Simulation summary

At the HISS level, orthorhombic MgZnS₂ in Pna2₁, No. 33 shows a calculated smallest direct gap of 4.584 eV. According to LDA, tetragonal SrMgAl in P4/nmm, No. 129 has a density of states within about 0.2 eV of the Fermi level of 0.685 states/eV per atom. According to PBEsol, tetragonal AgCu₄ in I4/m, No. 87 has a lowest optical phonon at the zone centre (negative if imaginary) of 133.2 cm⁻¹. According to r2SCAN+rVV10, LaNi2Si in Pmmn has a density of states within about 0.2 eV of the Fermi level of 0.859 states/eV per atom. According to r2SCAN, Nb2Ni3Co in R-3m (at 10 GPa) has a volume of 12.1 Å³/atom. At the HSE06 level, tetragonal InZn₂ in I4/mmm, No. 139 (remark: doubtful: it includes the strain energy of another functional's geometry) shows a formation energy of 0.11 eV/atom. At the HSE06 level, HfZrO4 in I-4m2 (-0.75% biaxial strain in the (001) plane) shows a calculated band gap of 5.81 eV. At the OFR2 level, tetragonal TaNbWMo in I4/mmm, No. 139 shows a density of states within about 0.4 eV of the Fermi level of 0.723 states/eV per atom and an energy of mixing from Ta2WMo and Nb2WMo in the P4/mmm structure of -0.755 meV/atom. According to r2SCAN+SOC, tetragonal AlTlSb₂ in I-42d, No. 122 has a volume of 32.9 Å³/atom. According to r2SCAN-L, tetragonal KAg₂SbSe₄ in I-42m, No. 121 has a volume of 29.0 Å³/atom. According to PBEsol+SOC, tetragonal Ta₂WV in P4/mmm, No. 123 (remark: doubtful: it includes the strain energy of another functional's geometry) has a formation energy of -0.03 eV/atom. According to rSCAN, cubic Cu₂Al in Fm-3m, No. 225 has a volume of 14.9 Å³/atom. According to r2SCAN, trigonal VSiGe in P3₂12, No. 153 has a formation energy of -0.26 eV/atom. According to r2SCAN, trigonal Ca₂SeF₂ in P-3m1, No. 164 has a lattice constant a of 4.000 Å, a lattice constant c of 6.650 Å, a density of 3.553 g/cm³, a mean distance to the nearest neighbour of 2.433 Å and a mean distance from Se to its 6 nearest neighbours of 2.913 Å. According to HISS+SOC, tetragonal TiW₂Pt₂Al₃ in P4mm, No. 99 has a volume of 15.0 Å³/atom. At the r2SCAN level, rhombohedral V₂CuC in R-3m, No. 166 shows a resistivity at 300 K of 42.5 μΩ cm.